First-principles data

Compound  Case  Method  net atoms-in-molecules (AIM) charge of the adsorbate [e]  Adsorption-induced work function change [eV]  Largest harmonic frequency of the adsorbed species [cm⁻¹]
EtCpH adsorbed on Ni/Si-terminated NiSi(111) precovered with 1.9 (EtCp) per nm²  1.54 nm² cell, EtCpH: 1-ethylcyclopentadiene  rev-vdW-DF2  -1.94  -0.05  2991